Simulation summary

With PBEsol + Kubo-Greenwood, we obtain for antisite disorder in Co2Si [Pnma] (long-range order parameter 0.91, where 1 is ordered and 0 random, begun with parallel moments, atoms at rest, averaged over directions) (remark: not checked against measurements; may be somewhat high, as the method gives the perfect crystal a resistivity too; unreliable and perhaps mostly an artifact, as the method gives even the perfect crystal a sizable resistivity; the host has few or slow carriers, so it may be off severalfold; any ferromagnetism of this host is weak, and may not be real) a residual electrical resistivity of the up-spin subband alone (initial moments taken as spin up) of 190 μΩ·cm and a residual electrical resistivity of the down-spin subband alone (initial moments taken as spin up) of 410 μΩ·cm.